First-principles data

Ca8Cu3Ni in Pm by PBEsol → ΔE_f -0.09 eV/atom
Hf2Zr3C2N3 in I4/mmm by HSE06 (remark: doubtful: it includes the strain energy of another functional's geometry) → ΔE_f -1.57 eV/atom
Rh4Ni2In2BC in I4/mmm by PET-OMat-S (machine-learned potential) → ΔE_f -0.24 eV/atom
Si2GeC2 in Cm by PET-OMat-S (machine-learned potential) → ΔE_f 0.11 eV/atom
BeZnSnGeP4 in I-4 by HSE06 → ΔE_f -0.26 eV/atom
In3Ga2AlP4Sb2 in Cm by AM05 (remark: doubtful: it includes the strain energy of another functional's geometry) → ΔE_f -0.17 eV/atom
BeZn3Se3S in R3m by OFR2 → ΔE_f -0.81 eV/atom
Ba3CaAg4Se2Te2F4 in I4mm by optB88-vdW (remark: doubtful: it includes the strain energy of another functional's geometry) → ΔE_f -2.21 eV/atom